DFT results

Sc₂ZnGeO₆ (space group R3, rhombohedral) by PW91 (remark: doubtful: it includes the strain energy of another functional's geometry) => heat of formation -2.59 eV per atom
Lu (space group P63/mmc), (0001) surface, 10.7 Å film by GGA-PBEsol => DOS near EF (about ±0.2 eV) 2.175 states/eV per atom
Ti₆Ir₇Al₁₆ (space group Fm3̄m, cubic), point defect Nb_Ti, sublattice concentration 1/6 by optB86b-vdW (remark: doubtful: it includes the strain energy of another functional's geometry) => substitution energy 0.00 eV
phenacite-type Ge₃N₄ by GGA-PBEsol => GH 79.68 GPa, Young's modulus (Voigt–Reuss–Hill average) 209.3 GPa, elastic stiffness c11 295.2 GPa, elastic stiffness c12 155.6 GPa, elastic stiffness c13 94.11 GPa, elastic stiffness c33 407.8 GPa; vs measured: Ge3N4 (γ, spinel, Fd-3m): shear modulus 141 GPa (nanoindentation)
TaNb₂P₃ (space group P6̄m2, hexagonal), point defect Vac_P (q = 0) (next to 6 Nb), cell size N_atoms = 24 by GGA-PBE => DOS near EF (about ±0.4 eV) 0.410 states/eV per atom
HfNiSi₂ (space group Pmn2₁, orthorhombic), (100) face, 7.7 Å thin film by SevenNet-l3i5 (machine-learned potential) => surface energy σ 1.29 J/m^2
HfWO₄ (space group Pmn2₁, orthorhombic), (100) face, 9.1 Å thin film by r²SCAN (remark: doubtful: it includes the strain energy of another functional's geometry) => surface energy σ 1.13 J/m^2
TlBiSe₂ (space group R3̄m, rhombohedral), (112̄0) face, 8.6 Å thin film by GGA-PBE => electron affinity 3.52 eV